LaMnTe4 in #129, double counting: following, kelvin: 600, wavelength: 633; r2SCAN+DMFT at 600 K with no U on the anions; Eg from paramagnetic DMFT optics: 0.0 eV; 633 nm optical reflectivity within DMFT: 48 %; DMFT-calculated linear absorption coefficient for 633 nm light: 18.1 per μm; DMFT optical spectral weight below 0.5 eV relative to band theory: 94 %; solar absorptivity of the planar metal surface from dynamical mean-field theory: 50 %; DMFT-calculated visible light transmission (VLT) through a 10 nm metal layer: 76 %
MnFeB6 in P-6m2, double counting: fixed, bands: r2scan, kelvin: 600, wavelength: 5000; r2SCAN+DMFT at 600 K with a fixed double counting; Eg from paramagnetic DMFT optics: 0.0 eV; 5000 nm optical reflectivity within DMFT: 88 %; DMFT-calculated linear absorption coefficient for 5000 nm light: 32.1 per μm; DMFT optical spectral weight below 0.5 eV relative to band theory: 88 %; DMFT solar absorptance of a flat surface: 46 %; DMFT-calculated visible light transmission (VLT) through a 10 nm metal layer: 23 %
ErMnCo in Imma, double counting: fixed, bands: r2scan, kelvin: 600, wavelength: 5000; r2SCAN+DMFT at 600 K with a fixed double counting (remark: 4f levels left out); Eg from paramagnetic DMFT optics: 0.0 eV; 5000 nm optical reflectivity within DMFT: 83 %; DMFT-calculated linear absorption coefficient for 5000 nm light: 27.0 per μm; DMFT optical spectral weight below 0.5 eV relative to band theory: 86 %; DMFT solar absorptance of a flat surface: 37 %; DMFT-calculated visible light transmission (VLT) through a 10 nm metal layer: 22 %